With B2GP-PLYP-D3(BJ)//ωB97X-D3(BJ), we obtain for the gas-phase dissociative electron attachment e⁻ + AsMe2(SMe) → AsMe(SMe)⁻ + CH3 (remark: not checked against measurements) a thermochemical threshold energy at 0 K of 1.40 eV. Calculations on dissociative attachment of a free electron to an isolated TiO molecule producing Ti and O⁻ with r2SCAN-D4//ωB97X-D3(BJ) (remark: not checked against measurements; a ground state's spin is unsure) yield a thermochemical threshold energy at 0 K of 6.17 eV. With CCSD(T)//ωB97X-D3(BJ), we obtain for the gas-phase dissociative electron attachment e⁻ + TeF → Te + F⁻ (remark: not checked against measurements) a thermochemical threshold energy at 0 K of 0.13 eV. Calculations on the gas-phase dissociative electron attachment e⁻ + SnMe3(OH) → SnMe3 + OH⁻ with B2GP-PLYP-D3(BJ)//ωB97X-D3(BJ) (remark: not checked against measurements) yield a thermochemical threshold energy at 0 K of 2.33 eV. Calculations on the gas-phase dissociative ionization e⁻ + AlH3(PMe3) → AlH2(PMe3) + H⁺ + 2 e⁻ with PBE0-D3(BJ)//ωB97X-D3(BJ) (remark: not checked against measurements) yield a thermochemical threshold energy at 0 K of 17.02 eV. Calculations on the formation of the CBr⁺/F⁻ ion pair in electron collisions with free CFBr molecules with ωB97M-V//ωB97X-D3(BJ) (remark: not checked against measurements) yield a thermochemical threshold energy at 0 K of 10.42 eV. With B2GP-PLYP-D3(BJ)//ωB97X-D3(BJ), we obtain for the gas-phase ion-pair formation e⁻ + SeCl(SMe) → SeCl⁻ + SMe⁺ + e⁻ (remark: not checked against measurements) a thermochemical threshold energy at 0 K of 9.16 eV. Calculations on the gas-phase ion-pair formation e⁻ + SeMe(SH) → SeMe⁺ + SH⁻ + e⁻ with CCSD(T)//ωB97X-D3(BJ) (remark: not checked against measurements) yield a thermochemical threshold energy at 0 K of 8.98 eV. Calculations on the gas-phase EI fragmentation pathway CClBr$_2$I + e⁻ → CBr$_2$I + Cl⁺ + 2e⁻ with B2GP-PLYP-D3(BJ)//ωB97X-D3(BJ) (remark: this method's mean absolute error is over its lab check's limit) yield a thermochemical threshold energy at 0 K of 15.71 eV. Calculations on the gas-phase dissociative ionization e⁻ + C2F3Cl → CF2CCl⁺ + F + 2 e⁻ (parent molecule: chlorotrifluoroethylene) with CCSD(T)//ωB97X-D3(BJ) (remark: a ground state's spin is unsure) yield a thermochemical threshold energy at 0 K of 14.50 eV. With ωB97M-V//ωB97X-D3(BJ), we obtain for the gas-phase dissociative electron attachment e⁻ + MoF5(NHtBu) → MoF4(NHtBu)⁻ + F (remark: not checked against measurements) a thermochemical threshold energy at 0 K of 0.53 eV. Calculations on the dissociation of an isolated RuHF$_2$ molecule into RuHF and F⁻ upon capture of a free electron with r2SCAN-D4//ωB97X-D3(BJ) (remark: not checked against measurements; a ground state's spin is unsure) yield a thermochemical threshold energy at 0 K of 1.77 eV. With ωB97M-V//ωB97X-D3(BJ), we obtain for the process e⁻ + Lu(OH)$_2$ → Lu(OH) + OH⁻ (dissociative attachment, gas phase) (remark: not checked against measurements) a thermochemical threshold energy at 0 K of 2.66 eV. With ωB97M-V//ωB97X-D3(BJ), we obtain for dissociative ionization of gaseous TaF$_3$(OH) to TaF$_3$⁺ + OH + 2e⁻ by electron impact (remark: not checked against measurements) a thermochemical threshold energy at 0 K of 12.94 eV. Calculations on the gas-phase electron-impact dissociative ionization Mo(CO)3(PH3) + e⁻ → PH3⁺ + Mo(CO)3 + 2e⁻ with B2GP-PLYP-D3(BJ)//ωB97X-D3(BJ) (remark: not checked against measurements) yield a thermochemical threshold energy at 0 K of 11.12 eV. Calculations on the gas-phase ion-pair formation e⁻ + SiMe(NH2) → Si(NH2)⁺ + CH3⁻ + e⁻ with PBE0-D3(BJ)//ωB97X-D3(BJ) (remark: not checked against measurements) yield a thermochemical threshold energy at 0 K of 10.05 eV. With ωB97M-V//ωB97X-D3(BJ), we obtain for the gas-phase dissociative ionization e⁻ + SnH3(NMe2) → SnH2(NMe2)⁺ + H + 2 e⁻ (remark: not checked against measurements) a thermochemical threshold energy at 0 K of 9.64 eV. Calculations on the gas-phase dissociative ionization e⁻ + NbMe → Nb⁺ + CH3 + 2 e⁻ with r2SCAN-D4//ωB97X-D3(BJ) (remark: not checked against measurements; an atom's spin-orbit lowering may be too small) yield a thermochemical threshold energy at 0 K of 9.44 eV. Calculations on the gas-phase ion-pair formation e⁻ + i-C4H10 → tBu⁺ + H⁻ + e⁻ (parent molecule: isobutane) with PBE0-D3(BJ)//ωB97X-D3(BJ) (remark: not checked against measurements) yield a thermochemical threshold energy at 0 K of 10.01 eV. Calculations on the dissociation of an isolated GaFI$_2$ molecule into GaFI and I⁻ upon capture of a free electron with CCSD(T)//ωB97X-D3(BJ) (remark: not checked against measurements) yield a thermochemical threshold energy at 0 K of -0.10 eV. With ωB97M-V//ωB97X-D3(BJ), we obtain for the gas-phase dissociative electron attachment e⁻ + AlMe2(AsH3) → AlMe(AsH3)⁻ + CH3 (remark: not checked against measurements) a thermochemical threshold energy at 0 K of 2.00 eV. Calculations on the gas-phase dissociative ionization e⁻ + SnMeF → SnF + CH3⁺ + 2 e⁻ with CCSD(T)//ωB97X-D3(BJ) (remark: not checked against measurements) yield a thermochemical threshold energy at 0 K of 12.23 eV. Calculations on the gas-phase electron-impact dissociative ionization e + ReO$_2$(NH$_2$) → ReO(NH$_2$)⁺ + O + 2e with r2SCAN-D4//ωB97X-D3(BJ) (remark: not checked against measurements) yield a thermochemical threshold energy at 0 K of 15.26 eV. Calculations on the gas-phase dissociative ionization e⁻ + RhMe(CO)3 → Rh(CO)3 + CH3⁺ + 2 e⁻ with CCSD(T)//ωB97X-D3(BJ) (remark: not checked against measurements) yield a thermochemical threshold energy at 0 K of 12.29 eV.